When gaseous RhBr(CO)2 (name: bromodicarbonylrhodium) is calculated with ωB97M-V without VV10//ωB97X-D3(BJ), the permanent dipole moment (PDM) is 3.17 D.
We ran one-shot HSE06 on r²SCAN+rVV10 orbitals and geometries on an isolated slab with 6 metal-atom layers built from bulk ferroelectric Pca21 Hf0.5Zr0.5O2 in the (010) orientation (1:1 replacement of O with NH on both faces, 1 per face per 27 Å² cell, Hf and Zr occupying alternate planes, polar along c) (remark: not checked against measurements; sensitive to the arrangement of H) and found that its ionization potential change ΔI compared with the bare slab (bulk valence band top to vacuum level, both faces averaged) is -0.85 eV.
We ran HSE06 on r²SCAN geometries on an O atom (bonded to 1 In and 3 Zn; 3.66 Å from the defect) at interstitial H (charge -1; as a hydroxyl; nearest metals Zn at 2.2 Å, Zn at 2.4 Å, In at 2.6 Å, In at 2.6 Å and In at 2.7 Å) in amorphous In-Zn-O with In:Zn = 1:1 (remark: such values missed their lab check; a learned potential made the glass; metals trap two of the electrons, and in HSE06 such forms are almost never as stable as charge +1; includes a lasting rearrangement of the glass) and found that its NQCC C_Q for ¹⁷O is -2.39 MHz.
We ran r2SCAN on an ordered alloy formed by replacing 1 out of every 2 Al atoms with Sc in aluminium nitride (AlN) (space group P6_3mc, #186) (wurtzite-type, uncharged AlScN2 cell in space group P3m1 with full (0001) monolayers of Sc, [0001] tensile loading with all other stresses relaxed to zero) and found that its length of the most stretched Sc–N bond at 0% tensile strain is 2.157 Å, its length of the most stretched Sc–N bond at 1% tensile strain is 2.162 Å, its length of the most stretched Sc–N bond at 2.5% tensile strain is 2.172 Å, its length of the most stretched Sc–N bond at 5% tensile strain is 2.195 Å, its length of the most stretched Sc–N bond at 7.5% tensile strain is 2.228 Å and its length of the most stretched Sc–N bond at 10% tensile strain is 2.272 Å.
We ran r²SCAN ΔSCF on r²SCAN+rVV10 geometries on a Mo atom (in F4Mo; bonded to 4 F, and to 3 O of the surface) of reacted MoF6 (split into F4Mo (on Al and O) and 2 × F (on Al)) on bare alpha-Al2O3 (0001) (surface concentration Γ = 0.73 nm⁻²) (remark: its lab check passed, but had no case like this; its calibration, in a metal, may not carry over; other products may be lower; less sure, as electrons probably drifted into a level that the hole pulls down; functionals disagree widely; less sure for a transition metal in a compound) and found that its BE(Mo 3d5/2) relative to E_vac of the surface prior to adsorption (single-line experimental calibration) is 239.28 eV.
When the gas-phase ion-pair formation e⁻ + GaMe(SiMe3) → Ga(SiMe3)⁺ + CH3⁻ + e⁻ is calculated with CCSD(T)//ωB97X-D3(BJ) (remark: not checked against measurements), the thermochemical threshold at 0 K is 8.31 eV.
When the etch step (*Si)GeHF2 + HF(g) + H2O(g) → *SiH + GeHF3(g) + H2O(g) (HF breaking the last Ge-Si back bond, with H2O as the proton's relay) on Si(111):H (1 H per top Si) (cell area 1.15 nm²) is calculated with HSE06-D3(BJ)//r²SCAN+rVV10 with a ωB97M-V cluster correction (remark: not checked against measurements), the combined adsorption energy E_ads of both molecules in the pre-reaction complex (negative if favourable) is -0.84 eV, the ΣE(isolated products) − ΣE(isolated reactants) is -0.05 eV, the energy of the adsorbed products relative to the separated reactants is -0.45 eV and the combined desorption energy of the two volatile products is 0.40 eV.
We ran PBE0-D3(BJ)/SMD//B3LYP-D4 with no outer waters on the aqueous conversion of [Co(C2H8N2)2(H2O)2]²⁺ (octahedral, quartet, ligand bound by 4 amine N) to [Co(C2H8N2)2(H2O)2]²⁺ (octahedral, doublet, ligand bound by 4 amine N) (ligand, in any protonation state: ethylenediamine) (remark: not checked against measurements) and found that its standard Gibbs energy change (ΔG°, 25 °C) is 21.8 kJ/mol.
When Si3H8(ads) → SiH3SiH2SiH2(ads) + H(ads) on Si-terminated Mo3Si(110) is calculated with RPBE//rev-vdW-DF2 (remark: it probably has a faster way to split), the energy barrier for the surface reaction from the adsorbed initial state is 0.17 eV and the E_a,app (from the gas-phase reactant) is -0.78 eV.
We ran ωB97M-V//ωB97X-D3(BJ) on the gas-phase ion-pair formation e⁻ + Zr(OMe)4(OH2) → Zr(OMe)3(OH2)⁺ + OCH3⁻ + e⁻ (remark: not checked against measurements) and found that its thermochemical threshold at 0 K is 7.90 eV.
When the reaction MoO(NH)(OH)* → Mo(NH)(OH)* + O* on Mo/N-terminated β-Mo2N(001) is calculated with rev-vdW-DF2 (remark: this method missed its lab check), the energy barrier for the surface reaction from the adsorbed initial state is 0.90 eV.
We ran r²SCAN+rVV10 on acetylacetone (enol) adsorbed on Ge(100)-(2×1), with one H on each dimer atom (molecularly adsorbed at 0.78 per nm²) (remark: not checked against measurements) and found that its adsorption energy, negative when adsorption is favourable is -0.46 eV.